DFT results

formula & symmetry & system & theory & remark & result \\
\hline
orthorhombic BaCuPO$_4$F(010) & #19 & terminated by half a layer of O over half a layer of O, Cu, O, P, F, BaO, BaO, F, P, O, Cu, 2 O, 2 O and Cu, from the bulk band edges & r²SCAN & - & CBM depth below vacuum 5.24 eV \\
Ga$_{1.75}$Y$_{0.25}$O$_3$ & #12 & random mixed crystal & r²SCAN & - & ΔH$_{mix}$ 50.7 meV/atom; regular solution parameter Ω 1.160 eV per shared site; volumetric mass density 5.76 g/cm^3; deviation from Vegard's law, (V − V$_{Vegard}$)/V$_{Vegard}$ 1.9 % \\
cubic Al$_2$Ru$_3$La$_5$ & #199 & isolated Hf solute atom & r²SCAN & it replaces La & ΔH$_{soln}$ (at solute saturation) 1.11 eV; ΔV -8.0 Å³ per solute atom \\
D022 TiAl3 & I4/mmm & dilute Ge solute & r²SCAN & it replaces Al & ΔH$_{soln}$ (at solute saturation) -0.17 eV; ΔV -0.8 Å³ per solute atom \\
4H-silicon carbide & #186 & Ta$_{i}$ center & r2SCAN with HSE06 band edges & - & E(4+/5+) - E$_{VBM}$ 0.04 eV; E$_{CBM}$ - E(4+/5+) 3.10 eV; E(3+/4+) - E$_{VBM}$ 0.37 eV; E$_{CBM}$ - E(3+/4+) 2.77 eV; E(2+/3+) - E$_{VBM}$ 1.15 eV; E$_{CBM}$ - E(2+/3+) 1.99 eV \\
cubic Bi$_5$La$_3$O$_{12}$(100) & #217 & terminated by half a layer of La$_2$Bi$_4$ over Bi & r²SCAN & - & displacement of surface lanthanum atoms away from the middle of the slab -0.08 Å; displacement of surface bismuth atoms away from the middle of the slab -0.21 Å \\
monoclinic Zn$_2$Ge$_3$O$_8$(111) & #12 & terminated by O over GeO & r²SCAN & - & surface energy γ 0.99 J/m² \\
B1 rubidium fluoride(110) & - & terminated by half a layer of RbF over RbF & r²SCAN & - & surface energy γ 0.31 J/m² \\
Dy2O3 & Ia-3 & interstitial Dy, in the growth that favours it most & r2SCAN with HSE06 band edges & - & energy of defect formation with the Fermi level at the gap centre -0.32 eV \\
trigonal GaInAg$_2$O$_4$ & #164 & N$_{O}$ center, 2d site (1/3, 2/3, 0.42), chemical potentials fixed by the decomposition products & r2SCAN with HSE06 band edges & further charges may be stable & E$_{form}$ at the VBM (q = 0) 4.92 eV; E$_{form}$ at the VBM (q = -1) 5.68 eV \\
hexagonal Ga$_2$Mo$_2$C & #194 & Ga_Mo–Mo_Ga double antisite, charge: 0 & r²SCAN & ends as another defect, in which an exchanged atom lies far from the site that it was given & antisite pair formation energy (nearby sites) 3.79 eV \\
monoclinic ZrSe$_2$S(001) & #11 & terminated by 2 Se over Zr, from the bulk band edges & HSE & - & VBM depth below vacuum 6.16 eV \\
triclinic GaBi$_{25}$O$_{39}$ & #1 & hole trapped by its own lattice distortion & r²SCAN & - & trapping energy 0.43 eV; E$_t$ − E$_v$ 1.18 eV; lattice deformation energy 0.75 eV \\
Pd2MnSn & Fm-3m & (100) surface, ending in 2 Pd over MnSn & r²SCAN & - & vacuum work function 4.56 eV \\
tetragonal Ir$_2$CeSi(101) & #141 & terminated by Ce over Ir, Si, Ir and Ce & r²SCAN & - & displacement of surface cerium atoms away from the middle of the slab -0.12 Å \\
tetragonal silver thioarsenate & #121 & Va$_{Ag}$ center, 2a position (0, 0, 0), optimal growth conditions for forming this defect & r2SCAN with HSE06 band edges & - & E$_{form}$ at the VBM (q = 0) 1.10 eV; E$_{form}$ at the VBM (q = -1) 1.19 eV \\